Computed values

* amorphous SiO$_{2}$ with 4.1 OH/nm², reaction [C10H22Si]H* + RuO4 → [C10H22Si]ORuO2(OH)* at a full inhibitor layer of (dimethylamino)dimethyl(octyl)silane (bound by SiMe2(nOct)(NMe2) + H* → SiC10H23* + C2H7N; 2.8 per nm²), 1.45 nm² cell, gas at 10 Pa: transition-state theory on optB88-vdW//r2SCAN+rVV10 (remark: not checked against measurements; one patch of a glass that a learned potential made; the reference layer relaxed to a lower form; the slab has a lower form; with estimated vibrations) Arrhenius activation energy E$_{a}$ with the adsorbed state as initial state, T = 250 °C 0.97 eV, log10 of the first-order rate constant for reaction of the adsorbed species, in s⁻¹, at 250 °C 3.1, base-10 logarithm of the reverse rate coefficient in s⁻¹ at 250 °C -0.3, log10 of the reactive uptake coefficient at 250 °C -7.1
* amorphous HfO$_{2}$ with 6.7 OH/nm², reaction O-H* + HfCl4 → O-HfCl3* + HCl at a full inhibitor layer of hexafluoroacetylacetone (enol) (bound by Hhfac + OH* → C5HO2F6* + H2O; 2.5 per nm²), less one molecule per cell,, 1.19 nm² cell, gas at 10 Pa: transition-state theory on HSE06-D3(BJ)//r2SCAN+rVV10 (remark: not checked against measurements; one patch of a glass that a learned potential made; the reference layer relaxed to a lower form; with estimated vibrations) Arrhenius activation energy E$_{a}$ with the adsorbed state as initial state, T = 250 °C 0.88 eV, log10 of the first-order rate constant for reaction of the adsorbed species, in s⁻¹, at 250 °C 4.6, base-10 logarithm of the reverse rate coefficient in s⁻¹ at 250 °C 10.3, Arrhenius activation energy for desorption of the gaseous product at 250 °C 0.44 eV, log10 k in s⁻¹ for the product desorption step at 250 °C 10.0, log10 of the reactive uptake coefficient at 250 °C 0.0
* clean W(110), reaction [C4H9S]* + AlCl3 → Cl* + [C4H9S]AlCl2* at a full inhibitor layer of butanethiol (bound by BuSH → C4H9S* + ½ H2; 6.1 per nm²), less one molecule per cell,, 1.48 nm² cell, gas at 10 Pa: transition-state theory on r2SCAN+rVV10 (remark: not checked against measurements; from a constrained structure, not a true saddle; the reference layer relaxed to a lower form; the top may be a constrained point on the way into the layer; with estimated vibrations) Arrhenius activation energy E$_{a}$ with the adsorbed state as initial state, T = 250 °C 0.53 eV, log10 of the prefactor of the reaction from the adsorbed state in s⁻¹ at 250 °C 12.1, log10 of the first-order rate constant for reaction of the adsorbed species, in s⁻¹, at 250 °C 7.0, log10 of the reactive uptake coefficient at 250 °C -5.1
* bare TiN(100), reaction C2F3O2* + H2 → CF3COOH + H* at a full inhibitor layer of CF3COOH (bound by CF3COOH → C2O2F3* + ½ H2; 5.6 per nm²), 1.78 nm² cell, gas at 10 Pa: transition-state theory on optB88-vdW//r2SCAN+rVV10 (remark: r2SCAN+rVV10 missed its lab check on layers' densities and losses; a higher saddle may lie on the way) Arrhenius activation energy E$_{a}$ with the adsorbed state as initial state, T = 250 °C 1.71 eV, log10 of the first-order rate constant for reaction of the adsorbed species, in s⁻¹, at 250 °C -7.7, base-10 logarithm of the reverse rate coefficient in s⁻¹ at 250 °C 12.5, log10 of the reactive uptake coefficient at 250 °C -24.9
* Ru(0001), with a full layer of H in fcc hollows, reaction Hf(NMe2)4 → C8H23HfN4* + H* (by C-H scission; Hf(NMe2)4 = tetrakis(dimethylamido)hafnium), 1.01 nm² cell, gas at 10 Pa: transition-state theory on rev-vdW-DF2//r2SCAN+rVV10 (remark: this method missed its lab check on sticking probabilities; another reaction may be faster; from a constrained structure, not a true saddle; with estimated vibrations) Arrhenius activation energy E$_{a}$ with the adsorbed state as initial state, T = 250 °C 1.02 eV, log10 of the first-order rate constant for reaction of the adsorbed species, in s⁻¹, at 250 °C 4.1, base-10 logarithm of the reverse rate coefficient in s⁻¹ at 250 °C 12.3, log10 of the reactive uptake coefficient at 250 °C -8.3
* Al$_{2}$O$_{3}$ (amorphous, 7.2 surface F per nm²), reaction RuCp2 → Ru(C5H5)* + C5H5* (RuCp2 = bis(cyclopentadienyl)ruthenium), 1.11 nm² cell, gas at 10 Pa: transition-state theory on r2SCAN+rVV10 (remark: this method missed its lab check on sticking probabilities; a lower path may exist; a structure isn't fully relaxed; one patch of a glass that a learned potential made; the slab has a lower form) Arrhenius activation energy E$_{a}$ with the adsorbed state as initial state, T = 250 °C 3.17 eV, log10 of the prefactor of the reaction from the adsorbed state in s⁻¹ at 250 °C 12.3, log10 of the first-order rate constant for reaction of the adsorbed species, in s⁻¹, at 250 °C -18.2, base-10 logarithm of the reverse rate coefficient in s⁻¹ at 250 °C 8.6, base-10 logarithm of the per-site forward rate in s⁻¹ at 250 °C, assuming no reverse reaction -21.9
* clean Mo(110), reaction MoF6 → MoF5* + F* at a full inhibitor layer of 3-hexyne (bound by hexyne → C6H9* + ½ H2; 3.3 per nm²), 1.54 nm² cell, gas at 10 Pa: transition-state theory on rev-vdW-DF2//r2SCAN+rVV10 (remark: not checked against measurements; from a constrained structure, not a true saddle; the adsorbed precursor is ionized, so this holds only at about one per cell; the rate leaves out the wait in a deeper state, so may be far too fast; the top may be a constrained point on the way into the layer; with estimated vibrations) Arrhenius activation energy E$_{a}$ with the adsorbed state as initial state, T = 400 °C 1.02 eV, base-10 logarithm of the per-site forward rate in s⁻¹ at 400 °C, assuming no reverse reaction 1.3
* bare Cu(111), reaction [C4H9S]* + AlEt3 → Et* + [C4H9S]AlEt2 (AlEt3 = triethylaluminium) at a full inhibitor layer of butanethiol (bound by BuSH → C4H9S* + ½ H2; 6.1 per nm²), 1.48 nm² cell, gas at 10 Pa: transition-state theory on r2SCAN+rVV10 (remark: not checked against measurements; a higher saddle may lie on the way; a surface atom is drawn up, over an unknown barrier; an inhibitor lifts off the surface, over an unknown barrier; an unconfirmed saddle; with estimated vibrations) Arrhenius activation energy E$_{a}$ with the adsorbed state as initial state, T = 250 °C 2.05 eV, log10 of the prefactor of the reaction from the adsorbed state in s⁻¹ at 250 °C 12.5, log10 of the first-order rate constant for reaction of the adsorbed species, in s⁻¹, at 250 °C -7.3, base-10 logarithm of the reverse rate coefficient in s⁻¹ at 250 °C 11.2, log10 of the reactive uptake coefficient at 250 °C -21.3